First-principles data

Formula & Space group & System & Functional & Remark & Result \\
\hline
gaseous Co(allyl)⁻ & - & anion of: (allyl)cobalt & ωB97M-V//ωB97X-D3(BJ) & a ground state's spin is unsure & GS spin multiplicity 4 \\
NH2/NH-terminated amorphous Si3N4 (4.3 NH2/nm², 4.3 NH/nm²) & - & reaction [C5H7O2]* + HfCp2Cl2 → Cl* + [C5H7O2]Hf(C5H5)2Cl (HfCp2Cl2 = dichlorobis(cyclopentadienyl)hafnium) at a full inhibitor layer of acetylacetone (enol) (bound by Hacac + NH2* → C5H7O2* + NH3; 3.4 per nm²), 1.16 nm² surface unit cell, gas-phase pressure of 10 Pa & transition-state theory on rev-vdW-DF2//r2SCAN+rVV10 & not checked against measurements; from a constrained structure, not a true saddle; its edge-sharing tetrahedra may be unusually reactive; one patch of a glass that a learned potential made; the slab has a lower form; with estimated vibrations & kB T² d ln k/dT for the reaction from the adsorbed state at 250 °C 5.65 eV; log k (base 10, k in s⁻¹) for the surface reaction from the adsorbed state at 250 °C -43.1; decadic logarithm of the reaction probability per incident molecule at 250 °C -55.2 \\
porous low-k organosilicate glass (SiCOH) with two methyl groups per three Si atoms (simulated as Si27C18O45H54) & - & reaction Si-CH3 + H2 → Si-H + CH4 of one molecule with one Si-CH3 bond, at a typical Si–C linkage of 1.83 Å, target Si bonded to 3 O and 1 C, leaving C to 3 H and 1 Si, with Si–C–X angles of 110°, 110° and 112° & transition-state theory on r2SCAN+rVV10 & not checked against measurements; the glass is a bond-switching model; other bonds change too; no tunnelling or back reaction & log10 of the frequency factor in s⁻¹ at 900 °C, zero-point term included 9.0 \\
paired Y_Hf and V_O at the 180° DW on (100) in o-HfO2 (Pca2_1) & - & same tetragonal distortion in both domains, no polar-layer offset, q = +1, complex at nonpolar parent coordinates (0, 0, 0) and (0.25, -0.25, -0.25), 3-coordinate O site, 51 Å² of DW per complex, DW motion without O leaving its cation tetrahedron & PBEsol on r2SCAN+rVV10 geometries & not checked against measurements; the wall slides freely from some places; the fixed cell favours places midway through a step; depends on the cell's width; uncorrected for its images' field, which can attract the wall & ΔE_barrier for the DW to pass the defect, overall, easier direction 0.734 eV; Ea for domain-wall motion past the defect (overall, hard direction) 0.957 eV \\
HfF4(100) with one added HfF4 unit & - & added Hf atom (originally bonded to 6 F) carrying 3 acac (the surface has 3 F fewer), 1.52 nm² surface cell & r2SCAN+rVV10 & a state may be metastable; crowded by its periodic images & QTAIM charge of the Hf atom 2.81 e; sum of the Bader charges of the ligands -1.80 e; outward displacement of the Hf atom 0.75 Å; shortest bond distance from the Hf atom to the surface 2.06 Å; number of bonds still linking the Hf atom to the surface 2 \\
substitutional F at the Ni site 2.1 Å below the Al/Ni-terminated NiAl(110) surface & - & - & rev-vdW-DF2 & this method missed its lab check on pure metals & ΔE_sub for μ(F) = E(HF gas) − ½ E(H2 gas) and μ(Ni) = E(FM solid Ni) 1.57 eV; seg. energy (ref. like site at depth 4.2 Å, negative favors this site) -0.05 eV \\
wurtzite GaN & P63mc & interstitial Fe atom, charge +2, spin 2, about Cs symmetry, nucleus: Ga with 4 N at 1.84 to 2.20 Å and 1 Fe at 2.31 Å, 2.31 Å from the atom with the most spin & hybrid DFT (HSE06) & the isotropic part lacks core polarization & A_iso(⁶⁹Ga) -27.1 MHz; ⁶⁹Ga anisotropic hyperfine parameter b (A∥ = a + 2b) 0.51 MHz \\
amorphous SiO2 with 4.1 Si-CH3 per nm² & - & etch step (*O)3Si(CH3) + HF(g) + H2O(g) → (*O)2SiF(CH3) + *OH + H2O(g) (HF breaking the Si-O back bond, with H2O as the proton's relay), at the Si that starts bonded to O at 1.62, O at 1.64, O at 1.67 and C at 1.85 Å, whose 1.62 Å bond breaks, 1.45 nm² cell & HSE06-D3(BJ)//r2SCAN+rVV10 with a ωB97M-V cluster correction & not checked against measurements; may include the release of crowding strain; one patch of a glass that a learned potential made; one site of one small amorphous model & reaction energy ΔEr (free reactants → free products) -0.11 eV; reaction energy before product desorption (relative to isolated reactants) -0.60 eV \\
AlN (wurtzite), Sc content 33.3% of cation sites & - & (0001) film, εxx = εyy = -2%, single SQS cell (Al32Sc16N48), lowest unconstrained switching pathway found, 48 f.u. switched & DFT (LDA) & not checked against measurements & activation barrier for ferroelectric switching 71.6 meV per formula unit \\
a-In-Ga-O (cation ratio In:Ga = 1:1) & - & In atom (bonded to 5 O; 3.66 Å from the defect) at interstitial H (charge -1; as a hydroxyl; nearest metals Ga at 2.4 Å, Ga at 2.5 Å, In at 2.7 Å, In at 2.7 Å and Ga at 2.7 Å) & DFT (r2SCAN) & not checked against measurements; a learned potential made the glass; metals trap two of the electrons, and in HSE06 such forms are almost never as stable as charge +1; includes a lasting rearrangement of the glass; without the cell's charged background, about 0.2 eV higher per unit of positive charge; with the core hole its sign may differ & In 1s XPS binding energy shift (initial-state approximation) referenced to the mean of all In sites in the defect-free film -0.48 eV; initial-state In 1s core-level binding energy shift relative to the same atom in the defect-free structure 0.00 eV \\
the reaction HCl* → Cl* + H* on Si-terminated CoSi2(111) precovered with 5.4 SiCl per nm² & - & 1.12 nm² cell & optB88-vdW//rev-vdW-DF2 & not checked against measurements & ΔE_rxn (species adsorbed separately) -0.54 eV \\
Nb5B6 & Cmmm & r2SCAN structure, axes a < c < b & hybrid DFT (HSE06) & - & Sharvin conductance per unit area through the (001) plane 0.556 ×10¹⁵ S/m²; Sharvin conductance per unit area through the (100) plane 0.608 ×10¹⁵ S/m²; Sharvin conductance per unit area through the (010) plane 0.562 ×10¹⁵ S/m²; Sharvin conductance per unit area through the (110) plane 0.608 ×10¹⁵ S/m²; Sharvin conductance per unit area through the (101) plane 0.571 ×10¹⁵ S/m²; Sharvin conductance per unit area through the (011) plane 0.555 ×10¹⁵ S/m² \\
appearance of I⁺ from gaseous AsHI under electron impact (co-products: AsH + 2 e⁻) & - & - & B2GP-PLYP-D3(BJ)//ωB97X-D3(BJ) & not checked against measurements & thermodynamic energy threshold E_thr at 0 K 12.31 eV \\
Ni(CH3CH(CH3)NC(CH2)NCH(CH3)CH3)(iPr-amd) adsorbed on Ni/Si-terminated NiSi(111) & - & iPr-amd: N,N'-diisopropylacetamidinate & rev-vdW-DF2 & this method missed its lab check; some starts fell apart, so it may be short-lived & formation energy ΔEf with respect to solid nickel and gaseous CH4, NH3 and H2 10.86 eV \\
an isolated pair of neutral W and Os atoms & - & lowest electronic state found, relative to the separate atoms & scalar-relativistic PBE0 & not checked against measurements & interaction energy at a separation of 1 Å 275.4 eV \\
lithium–krypton neutral-atom pair in isolation & - & lowest state found, referenced to the free atoms & scalar-relativistic LDA & not checked against measurements & interaction energy at a separation of 0.35 Å 674.1 eV; interaction energy at a separation of 0.4 Å 497.5 eV; interaction energy at a separation of 0.45 Å 370.7 eV; interaction energy at a separation of 0.5 Å 278.5 eV; interaction energy at a separation of 0.6 Å 163.5 eV; interaction energy at a separation of 0.7 Å 102.5 eV \\